Computed values

SiC (space group F-43m), In on Si's site at the C core of the 90° Shockley partial, Burgers vector 1/6⟨112⟩, line along ⟨110⟩, glide plane (111), core structure: glide set, with the double-period reconstruction, one defect per 12.3 Å of line by HSE06 on r2SCAN geometries (remark: the same calculation in r2SCAN missed its lab check in Si) → binding energy to the dislocation (positive if they attract, Fermi level 0.55 eV above the valence band) 1.37 eV, binding energy to the dislocation (positive if they attract, Fermi level 2.23 eV above the valence band) 1.17 eV
Si (space group Fd-3m), interstitial Ru at the perfect screw dislocation, Burgers vector 1/2⟨110⟩, line along ⟨110⟩, core structure: glide set, reconstructed with a double period, one defect per 15.4 Å of line by dielectric-dependent r2SCAN hybrid on r2SCAN geometries (remark: the same calculation in r2SCAN missed its lab check) → binding energy to the dislocation (positive if they attract, charge 0) 0.95 eV